HSE06-D3(BJ)//r²SCAN+rVV10 with a CCSD(T) cluster correction gives the etch step (*O)SiCl3 + HCl(g) → *OH + SiCl4(g) (HCl breaking the last Si-O back bond; once the site has reacted with 1 HCl) on (0001) face of alpha-quartz SiO2 bearing 9.7 geminal silanols per square nanometer (simulation cell of 1.44 nm²) (remark: r2SCAN+rVV10 missed its lab check on barriers; a higher saddle may lie on the way) a ΔE‡ relative to the adsorbed reactants of 2.51 eV, an E(TS) − E(separated reactants) of 2.17 eV and a reverse activation energy relative to the adsorbed products of 2.56 eV.